Computed values

Compound; System; Theory; Remark; Result
an extra C atom in amorphous Ta75Si25; in one cell, at the highest saddle of the easiest endless path, with nearby atoms Si 1.95, Ta 2.04, Ta 2.06, Ta 2.16, Ta 2.46 Å away, without zero-point energy; r2SCAN meta-GGA; "not checked against measurements; for H in metallic glasses such barriers are mostly above the measured ones; a learned potential made the glass"; "activation energy of permeation (per atom, from diamond) 1.20 eV; activation energy of diffusion 2.77 eV"
additional C atom in a-Al60Ti40; in one cell, at the highest saddle of the easiest endless path, with nearby atoms Al 1.99, Ti 2.01, Ti 2.02, Al 2.03 Å away, without zero-point energy; PBEsol on rescaled r2SCAN geometries; "not checked against measurements; for H in metallic glasses such barriers are mostly above the measured ones; a learned potential made the glass"; "activation energy of permeation (per atom, from diamond) 0.90 eV; activation energy of diffusion 1.91 eV"
additional C atom in a-Ru72B28; no ZPVE, mean of per-cell values; PBEsol on rescaled r2SCAN geometries; "not checked against measurements; for H in metallic glasses such barriers are mostly above the measured ones; a learned potential made the glass"; activation energy of permeation (per atom, from diamond) 1.94 eV
an extra H atom in amorphous Ti47N33O20; in one cell, at the highest saddle of the easiest endless path, with nearby atoms Ti 1.92, Ti 2.11, O 2.17, Ti 2.27, Ti 2.45 Å away, without zero-point energy; PBEsol on rescaled r2SCAN geometries; "not checked against measurements; for H in metallic glasses such barriers are mostly above the measured ones; a learned potential made the glass"; "activation energy of permeation (per atom, from H2 gas) 1.11 eV; activation energy of diffusion 1.70 eV"